DFT results

## ordered MoS0.25Se0.25Te1.5 (P1), substitutional scandium on the molybdenum site (site 2 of 4), 1/16 substitution
BEEF-vdW results
remark: doubtful: the moment doesn't fit the electron count, so bands are partly filled on this k-mesh
net magnetic moment of the simulation cell (spin only): 0.750 μ_B
maximum local spin moment: 0.219 μ_B

## (100)-oriented Au<sub>2</sub>AgIn<sub>2</sub> surface (Pmmn), 9.2 Å slab
PBEsol results
work function: 4.60 eV

## MgIr<sub>2</sub>In (Fm-3m)
r²SCAN results
mean atomic volume: 15.7 Å3/atom

## TaWGe (P-62m), (10-10) surface, 6.1 Å film
HSE06 results
density of states within about 0.2 eV of the Fermi energy: 0.499 states/eV per atom

## MgBeGe<sub>2</sub>P<sub>3</sub>Sb (P1)
r²SCAN-L results
CBM effective mass: 0.25 m₀

## TaNbC<sub>2</sub> (P-1)
optB88-vdW results
density of states within about 0.4 eV of the Fermi energy: 0.346 states/eV per atom

## Li4SnO4 (Cmcm)
r²SCAN+D3(BJ) results
remark: doubtful: it includes the strain energy of another functional's geometry
formation enthalpy: -2.10 eV atom⁻¹

## La2C2N4O (C2/c), P substituting for O, 1 in 6
MS0 results
remark: doubtful: it includes the strain energy of another functional's geometry
energy of substitution: 7.20 eV